DFT results

According to PET-MAD-S 1.6 (machine-learned potential), tetragonal Ca2Au2Zn intermetallic (P4/mbm) has an elastic constant C44 of 30.76 GPa and a Poisson's ratio (Hill average) of 0.356.
According to PET-MAD-S 1.6 (machine-learned potential), hexagonal SrPdP (strontium palladium phosphide) (P63/mmc) has an elastic constant C44 of 32.14 GPa, a Poisson's ratio (Hill average) of 0.307, a longitudinal speed of sound in a polycrystal of 4.611 km/s, a transverse speed of sound in a polycrystal of 2.435 km/s and an elastic Debye temperature of 289.4 K.
At the PET-OMat-S (machine-learned potential) level, RuPtNi2 (P4/mmm) shows an elastic constant C44 of 131.0 GPa, a Poisson's ratio (Hill average) of 0.310, a longitudinal speed of sound in a polycrystal of 5.238 km/s, a transverse speed of sound in a polycrystal of 2.751 km/s and an elastic Debye temperature of 391.8 K.
At the PET-OMat-S (machine-learned potential) level, hexagonal Zr3Nb3Sn2Pb intermetallic (P-62m) shows an elastic constant C44 of 60.21 GPa, a highest zone-centre vibration of the computed cell of 226.3 cm⁻¹, a Poisson's ratio (Hill average) of 0.359, a longitudinal speed of sound in a polycrystal of 4.614 km/s, a transverse speed of sound in a polycrystal of 2.165 km/s and an elastic Debye temperature of 259.9 K.
At the EAM (force field) level, rhombohedral AgCu2Al4 intermetallic (R-3m) shows an elastic constant C44 of 31.16 GPa, a Poisson's ratio (Hill average) of 0.343, a longitudinal speed of sound in a polycrystal of 5.128 km/s, a transverse speed of sound in a polycrystal of 2.505 km/s and an elastic Debye temperature of 335.9 K.
At the MACE-MPA-0 (machine-learned potential) level, rhombohedral SrZnC2O6 (R-3) shows an elastic constant C44 of 26.13 GPa and a Poisson's ratio (Hill average) of 0.345.
At the SevenNet-l3i5 (machine-learned potential) level, tetragonal YFeB (yttrium iron boride) (P4/nmm) shows an elastic constant C44 of 29.97 GPa, a Poisson's ratio (Hill average) of 0.260, a longitudinal speed of sound in a polycrystal of 5.027 km/s, a transverse speed of sound in a polycrystal of 2.862 km/s and an elastic Debye temperature of 375.9 K.
At the DFT (PBEsol) level, MgHgS2 (R-3m) shows an elastic constant C44 of -0.53 GPa.
At the DFT (r2SCAN) level, trigonal InGaSb2 (indium gallium antimonide) (P3m1) shows an elastic constant C44 of 21.46 GPa, a Poisson's ratio (Hill average) of 0.261, a longitudinal speed of sound in a polycrystal of 3.814 km/s, a transverse speed of sound in a polycrystal of 2.168 km/s and an elastic Debye temperature of 225.9 K.
According to PET-OMAD-S (machine-learned potential), TiMo2SiC4 (P3m1) (remark: doubtful: it relaxed to a cell whose proportions differ from the given one's by over 8%) has an elastic constant C44 of 38.07 GPa, a Poisson's ratio (Hill average) of 0.371, a longitudinal speed of sound in a polycrystal of 7.234 km/s, a transverse speed of sound in a polycrystal of 3.276 km/s and an elastic Debye temperature of 479.6 K.
According to PET-OMat-S (machine-learned potential), rhombohedral GeSb3 (R-3m) has an elastic constant C44 of 1.96 GPa, a highest zone-centre vibration of the computed cell of 150.8 cm⁻¹, an energy of mixing from Sb and Ge in the R-3m structure of 14.05 meV/atom and a Poisson's ratio (Hill average) of 0.397.
At the PET-OMat-S (machine-learned potential) level, tetragonal Sr2TiPd3As4 (strontium titanium palladium arsenide) (P-4m2) shows an elastic constant C44 of 31.30 GPa and a Poisson's ratio (Hill average) of 0.354.
According to PET-OMat-S (machine-learned potential), trigonal Pt3NiAl5 intermetallic (P3m1) has an elastic constant C44 of 17.69 GPa, a Poisson's ratio (Hill average) of 0.426, a longitudinal speed of sound in a polycrystal of 4.299 km/s, a transverse speed of sound in a polycrystal of 1.544 km/s and an elastic Debye temperature of 202.8 K.
At the PET-OMAD-S (machine-learned potential) level, rhombohedral Ga7N4P3 (R3m) shows an elastic constant C44 of 51.40 GPa, a Poisson's ratio (Hill average) of 0.288 and a Vickers hardness (empirical estimate) of 8.616 GPa.
According to PET-OMat-S (machine-learned potential), tetragonal Nb2MoZn intermetallic (P4/mmm) has an elastic constant C44 of 49.98 GPa, a Poisson's ratio (Hill average) of 0.339, a longitudinal speed of sound in a polycrystal of 5.292 km/s, a transverse speed of sound in a polycrystal of 2.610 km/s and an elastic Debye temperature of 341.2 K.
According to PET-OMat-S (machine-learned potential), CaRuCoSi2 (I-4m2) has an elastic constant C44 of 69.99 GPa, a Poisson's ratio (Hill average) of 0.240, a longitudinal speed of sound in a polycrystal of 6.280 km/s, a transverse speed of sound in a polycrystal of 3.672 km/s and an elastic Debye temperature of 479.6 K.
According to PET-OMAD-S (machine-learned potential), Rb2PdBr4Cl2 (I4/mmm) has an elastic constant C44 of 8.29 GPa, a Poisson's ratio (Hill average) of 0.282, a longitudinal speed of sound in a polycrystal of 2.275 km/s, a transverse speed of sound in a polycrystal of 1.253 km/s and an elastic Debye temperature of 134.7 K.
According to MACE-MPA-0 (machine-learned potential), rhombohedral Y2PTe (R-3m) has an elastic constant C44 of 54.44 GPa and a Poisson's ratio (Hill average) of 0.235.
According to PET-MAD-S 1.6 (machine-learned potential), rhombohedral CsRb2Ag3Bi2 intermetallic (R-3m) has an elastic constant C44 of 11.46 GPa, a Poisson's ratio (Hill average) of 0.280, a longitudinal speed of sound in a polycrystal of 2.138 km/s, a transverse speed of sound in a polycrystal of 1.182 km/s and an elastic Debye temperature of 118.4 K.
At the PET-OMAD-S (machine-learned potential) level, tetragonal Ti2Al3 intermetallic (I4/mmm) shows an elastic constant C44 of 29.50 GPa and a Poisson's ratio (Hill average) of 0.322.
At the SevenNet-l3i5 (machine-learned potential) level, In6N3PAs2 (P31m) shows an elastic constant C44 of 17.57 GPa, a Poisson's ratio (Hill average) of 0.361, a Vickers hardness (empirical estimate) of 3.355 GPa, a longitudinal speed of sound in a polycrystal of 4.163 km/s, a transverse speed of sound in a polycrystal of 1.944 km/s and an elastic Debye temperature of 234.5 K.
At the PET-OMat-S (machine-learned potential) level, Hf2Co2In (P4/mbm) shows an elastic constant C44 of 65.99 GPa, a Poisson's ratio (Hill average) of 0.316, a longitudinal speed of sound in a polycrystal of 4.242 km/s, a transverse speed of sound in a polycrystal of 2.199 km/s and an elastic Debye temperature of 286.5 K.
According to SevenNet-0 (machine-learned potential), rhombohedral Cd2Zn2S3Se (R3m) has an elastic constant C44 of 16.00 GPa, a Poisson's ratio (Hill average) of 0.350, a longitudinal speed of sound in a polycrystal of 4.251 km/s, a transverse speed of sound in a polycrystal of 2.041 km/s and an elastic Debye temperature of 236.8 K.
At the DFT (PBEsol) level, CdSn4Se5 (I4/m) shows an elastic constant C44 of 15.10 GPa, a Poisson's ratio (Hill average) of 0.300, a longitudinal speed of sound in a polycrystal of 3.741 km/s, a transverse speed of sound in a polycrystal of 1.999 km/s and an elastic Debye temperature of 225.5 K.
At the PET-MAD-S 1.6 (machine-learned potential) level, CsClF6 (R-3m) shows an elastic constant C44 of 8.82 GPa, a Poisson's ratio (Hill average) of 0.324, a longitudinal speed of sound in a polycrystal of 2.472 km/s, a transverse speed of sound in a polycrystal of 1.262 km/s and an elastic Debye temperature of 162.1 K.
According to PET-OMat-S (machine-learned potential), TiNi2 (P63/mmc) has an elastic constant C44 of 38.98 GPa, a Poisson's ratio (Hill average) of 0.343, a longitudinal speed of sound in a polycrystal of 6.048 km/s, a transverse speed of sound in a polycrystal of 2.959 km/s and an elastic Debye temperature of 426.8 K.
According to MACE-MPA-0 (machine-learned potential), Rh4Pt5Zn (P4/mmm) has an elastic constant C44 of 109.8 GPa, a Poisson's ratio (Hill average) of 0.330, a longitudinal speed of sound in a polycrystal of 4.652 km/s, a transverse speed of sound in a polycrystal of 2.344 km/s and an elastic Debye temperature of 318.6 K.
According to GFN1-xTB (tight binding), rhombohedral Ga6AlN7 (gallium aluminum nitride) (R3m) has an elastic constant C44 of 48.10 GPa, a Poisson's ratio (Hill average) of 0.266 and a Vickers hardness (empirical estimate) of 8.167 GPa.
According to PET-OMAD-S (machine-learned potential), tetragonal YPt2GaSi (yttrium platinum gallium silicide) (P4/nmm) has an elastic constant C44 of 58.28 GPa, a Poisson's ratio (Hill average) of 0.405, a longitudinal speed of sound in a polycrystal of 3.997 km/s, a transverse speed of sound in a polycrystal of 1.598 km/s and an elastic Debye temperature of 208.3 K.
According to MACE-MPA-0 (machine-learned potential), tetragonal HfTa2Mn3 intermetallic (P4/mmm) has an elastic constant C44 of 92.52 GPa, a Poisson's ratio (Hill average) of 0.291, a longitudinal speed of sound in a polycrystal of 5.264 km/s, a transverse speed of sound in a polycrystal of 2.859 km/s and an elastic Debye temperature of 387.4 K.
According to MACE-MPA-0 (machine-learned potential), rhombohedral BaFe2P2O8 (R-3) has an elastic constant C44 of 17.22 GPa and a Poisson's ratio (Hill average) of 0.333.
At the MACE-MPA-0 (machine-learned potential) level, tetragonal TiCuAl4 intermetallic (I4/mmm) shows an elastic constant C44 of 63.88 GPa and a Poisson's ratio (Hill average) of 0.292.